DFT results

## InSb₄Te₇ (space group P3̄m1, #164)
anisotropic Eliashberg theory in PBEsol results
anisotropic Eliashberg Tc: 1.4 K

## BiTlTi₆ (space group Pm3̄, #200)
r2SCAN meta-GGA results
volume per atom: 18.7 Å³ per atom

## Zn₂MgN₂ (space group P3̄m1, #164)
r²SCAN+rVV10 results
volume per atom: 10.8 Å³ per atom

## NiSnF4 (space group C2/c)
r²SCAN+U results
formation energy per atom: -2.34 eV/atom

## InNi₂Dy (space group Pmma, #51)
r²SCAN+rVV10, from the optical spectrum results
Drude plasma frequency: 4.07 eV

## Y2AuSn (space group Amm2)
r²SCAN with spin-orbit coupling results
average spin splitting at the Fermi level (r2SCAN): 116 meV

## Cu₄SrP₃ (space group P4/mmm, #123)
r2SCAN meta-GGA results
magnetic moment: 0.00 μB/atom

## CuBa₂O₂Br (space group R3̄m, #166)
HSE06 hybrid DFT results
calculated minimum direct band gap: 3.90 eV
mass per unit volume: 4.76 g/cc
energy relative to competing phases: -65 meV atom⁻¹

## sulvanite-type copper vanadium telluride (100)
r²SCAN+rVV10 results
VBM depth below vacuum: 4.40 eV

## AlGeTe3 (space group P-31m)
Boltzmann equation in r²SCAN+D4 results
r2SCAN BTE coherent share of κ_lat at 300 K: 3.80 %
directionally averaged lattice thermal conductivity κL at 300 K from the r2SCAN phonon BTE: 3.78 W/(m K)
r2SCAN+vdW average phonon linewidth-to-frequency ratio at 300 K: 2.5 %
κ_lat along the lowest-conductivity axis (T = 300 K, r2SCAN+rVV10): 0.954 W/(m K)
κL anisotropy (max/min) at 300 K from the r²SCAN phonon BTE: 5.43

## GaZr₃N (011) (space group Cmcm, #63)
r2SCAN meta-GGA results
workfunction: 3.60 eV

## ZrTi2Sb (space group P42/mmc)
r2SCAN meta-GGA results
formation energy per atom: -0.41 eV/atom

## Ga₃RhYGe (space group I4/mmm, #139)
r2SCAN meta-GGA results
product of bulk resistivity and electron mean free path: 17.3 10⁻¹⁶ Ω m²
resistivity times electron mean free path along the axis where the product is smallest: 16.1 10⁻¹⁶ Ω m²
ρ × λ (worst-case axis): 20.3 10⁻¹⁶ Ω m²
spin polarization of the current (negative for minority spin): 0.00 %

## SrIrIn4 (space group Pmma)
r2SCAN meta-GGA results
formation energy per atom: -0.48 eV/atom

## Sc₂O (space group I4₁/amd, #141)
r²SCAN+rVV10 results
photon-energy span of the hyperbolic band: 0.00 eV
C*: 3
perceptual lightness L*: 73
CIE a*: -2
b* color value (+ yellow, − blue): 2
lowest plasma energy Ep over electric-field directions: 2.35 eV

## Tl₄Sc₁₀O₃ (space group I4/mmm, #139)
r2SCAN meta-GGA results
lowest optical phonon frequency ω_opt(Γ): 41 cm-1
ω_max(Γ) without LO-TO splitting: 472 cm-1